Simulation summary

We ran r2SCAN meta-GGA on an isolated [100] nanowire with a diameter of 1.15 nm, made of Al3Hf (I4/mmm, No. 139) (D022 structure, 24 atoms per repeat, as Al18Hf6) (remark: partly reconstructed from the ideal cut) and found that its average relaxation-induced bond strain with respect to the ideal as-cut geometry is -1.4 % and its maximum internuclear distance across the wire is 10.5 Å.
We ran r2SCAN meta-GGA on an isolated [0001] nanowire with a diameter of 2.05 nm, made of molybdenum phosphide (P-6m2, No. 187) (73 atoms per repeat, as Mo37P36) (remark: magnetic here, unlike the bulk, perhaps spuriously) and found that its average relaxation-induced bond strain with respect to the ideal as-cut geometry is -0.7 % and its maximum internuclear distance across the wire is 19.4 Å.